Relaxed structures from a DFT study of vanadium (V, which isn't a vacancy) on Ga's site in GaAl7N8 (Cm)

They can include metastable forms and reference structures, such as a clean host or a free molecule. Learned potentials proposed many of the starting structures, and made any amorphous part.

A periodic cell (Al28Ga3N32V, charge -2, net moment 4 μB), relaxed in DD-RSH-CAM:
64
Lattice="-5.0094 -6.2314 -5.3961 5.0094 -6.2314 5.3961 -5.0098 -6.2314 5.3975" pbc="T T T"
Al -4.986 -7.779 -2.723
N -4.383 -9.352 -1.838
Al -2.49 -9.351 -1.803
Al -7.506 -9.339 -1.811
N -4.412 -6.23 -1.769
Al -2.513 -6.229 -1.792
Al -2.487 -3.111 -1.789
N -6.9 -12.456 -0.001
Ga -5.007 -9.351 -0.016
N -6.947 -9.344 -0.012
N -1.93 -9.333 0.005
Al -5 -6.229 0.032
N -1.963 -6.228 0.011
Ga -0.005 -6.242 -0.005
N -1.908 -3.118 0.012
Al -7.489 -10.893 0.933
N -4.417 -10.92 0.935
Al -2.504 -10.915 0.891
N -4.404 -7.782 0.899
Al -2.511 -7.794 0.909
N 0.604 -7.832 0.886
Al -2.52 -4.665 0.918
N 0.606 -4.651 0.89
N 0.661 -1.657 0.969
N 0.712 -10.753 1.064
N -6.897 -14.009 2.717
Al -5 -14.012 2.706
N -1.884 -14.018 2.7
N -6.878 -10.91 2.736
Al -4.993 -10.905 2.712
N -1.894 -10.899 2.705
Al 0.021 -10.895 2.722
Al -4.998 -7.793 2.694
N -1.861 -7.819 2.685
Al 0.025 -7.815 2.674
N -1.87 -4.655 2.692
Al 0.019 -4.662 2.674
N -4.269 -6.284 3.363
N -4.379 -15.539 3.573
N -4.373 -12.459 3.559
Al -2.475 -12.464 3.588
N -4.405 -9.355 3.592
Al -2.505 -9.344 3.588
N 0.632 -9.333 3.603
Al -2.45 -6.244 3.563
N 0.57 -6.234 3.555
Al 2.493 -6.227 3.599
V -5.038 -18.551 5.281
Al -5.012 -15.68 5.373
N -1.905 -12.464 5.397
Al -4.996 -9.303 5.405
N -1.952 -9.346 5.385
Ga -0.007 -9.348 5.42
Al 0.05 -6.231 5.39
N 2.852 -6.242 5.395
Al -2.518 -14.031 6.288
Al -2.514 -10.9 6.286
N 0.598 -10.924 6.337
Al -2.517 -7.785 6.304
N 0.59 -7.766 6.334
Al 2.499 -7.781 6.299
N -1.908 -14.024 8.082
N -1.93 -10.903 8.069
Al -0.005 -10.932 8.19

A periodic cell (Al28Ga3N32V, charge -4, net moment 4 μB), relaxed in DD-RSH-CAM with forces of up to 0.14 eV/Å left:
64
Lattice="-5.0094 -6.2314 -5.3961 5.0094 -6.2314 5.3961 -5.0098 -6.2314 5.3975" pbc="T T T"
Al -4.995 -7.778 -2.726
Al -7.513 -9.38 -1.834
N -4.389 -9.311 -1.808
Al -2.512 -9.32 -1.82
N -4.43 -6.23 -1.775
Al -2.53 -6.23 -1.796
Al -2.512 -3.14 -1.819
N -6.962 -9.369 -0.053
N -6.741 -12.461 0.031
Ga -5.028 -9.306 0.018
N -1.942 -9.319 -0.001
N -1.98 -6.23 0.003
N -1.942 -3.14 -0.001
N -2.381 -12.461 0.086
N 0.587 -7.832 0.827
N 0.587 -4.628 0.827
Al -7.498 -10.937 0.884
Al -2.529 -10.873 0.915
Al -2.53 -7.775 0.944
Al -2.53 -4.684 0.944
N -4.42 -10.856 0.953
N 0.685 -10.812 0.985
N -4.428 -7.743 0.954
N 0.685 -1.647 0.985
N -6.898 -13.987 2.719
Al -5.011 -14.045 2.703
N -1.894 -14.031 2.704
N -6.898 -10.936 2.719
Al -5.011 -10.877 2.703
N -1.894 -10.892 2.704
Al 0.015 -10.912 2.67
N -1.761 -7.843 2.66
Al 0.114 -7.822 2.652
N -1.761 -4.617 2.66
Al 0.114 -4.637 2.652
Al -5.066 -7.628 2.868
N -3.945 -6.23 3.39
N -4.388 -12.461 3.527
N 0.618 -6.23 3.518
N -4.398 -15.579 3.572
Al -2.49 -12.461 3.563
N 0.62 -9.38 3.588
N -4.398 -9.343 3.572
Al -2.504 -9.311 3.562
Al -2.208 -6.23 3.587
Al 2.708 -6.23 3.58
N -1.953 -9.322 5.344
Al -5.024 -15.684 5.359
Ga -5.035 -12.461 5.367
N -1.928 -12.461 5.371
Al -0.01 -12.461 5.439
Ga -0.019 -9.385 5.414
Al -5.024 -9.238 5.359
Al 0.26 -6.23 5.396
Al -2.548 -14.061 6.233
Al -2.548 -10.861 6.233
Al -2.489 -7.755 6.281
N 0.589 -7.835 6.35
Al 2.48 -7.818 6.311
N 0.581 -10.948 6.35
N -2.032 -14.132 7.982
N -2.032 -10.791 7.982
Al -0.057 -11.063 8.264
V -0.187 -12.461 10.529

A periodic cell (Al28Ga3N32V, charge -3, net moment 5 μB), relaxed in DD-RSH-CAM with forces of up to 0.14 eV/Å left:
64
Lattice="-5.0094 -6.2314 -5.3961 5.0094 -6.2314 5.3961 -5.0098 -6.2314 5.3975" pbc="T T T"
Al -4.98 -7.786 -2.711
Al -7.501 -9.349 -1.814
N -4.375 -9.345 -1.813
Al -2.489 -9.347 -1.802
N -4.421 -6.23 -1.766
Al -2.523 -6.23 -1.788
Al -2.49 -3.113 -1.802
N -6.82 -12.461 0.01
Al -4.877 -12.461 0.004
N -6.959 -9.353 -0.022
Ga -5.02 -9.33 0.011
N -1.937 -9.323 0.013
Al -5.009 -6.23 0.043
N -1.975 -6.23 0.015
Ga -0.016 -6.23 -0.008
N -1.937 -3.136 0.013
N -2.292 -12.461 0.079
Al -7.51 -10.923 0.903
Al -2.528 -10.886 0.919
N -4.425 -7.766 0.94
Al -2.53 -7.783 0.938
N 0.595 -7.83 0.865
Al -2.53 -4.676 0.939
N 0.595 -4.629 0.866
N -4.43 -10.891 0.95
N 0.687 -10.799 1
N 0.687 -1.661 1
N -6.894 -14.003 2.728
Al -5.007 -14.024 2.712
N -1.882 -14.02 2.708
N -6.894 -10.919 2.728
Al -5.007 -10.898 2.712
N -1.882 -10.902 2.708
Al 0.03 -10.905 2.685
N -1.82 -7.827 2.688
Al 0.057 -7.809 2.667
Al 0.057 -4.651 2.667
N -1.82 -4.633 2.688
Al -5.02 -7.742 2.812
N -4.125 -6.23 3.314
N 0.603 -6.23 3.546
N -4.38 -15.549 3.582
N -4.38 -12.461 3.551
Al -2.479 -12.461 3.583
N -4.38 -9.374 3.582
Al -2.492 -9.341 3.582
N 0.635 -9.346 3.583
Al -2.364 -6.23 3.579
Al 2.563 -6.23 3.626
Al -5.021 -15.682 5.373
N -1.916 -12.461 5.39
Ga -0.01 -9.361 5.407
N -1.949 -9.338 5.374
Al -5.021 -9.24 5.373
Al -2.532 -14.038 6.269
Al -2.532 -10.884 6.27
N 0.585 -10.925 6.336
Al -2.5 -7.768 6.3
N 0.58 -7.8 6.346
Al 2.481 -7.805 6.315
N -1.949 -14.043 8.041
N -1.949 -10.879 8.041
Al -0.01 -10.949 8.208
V -0.164 -12.461 10.577
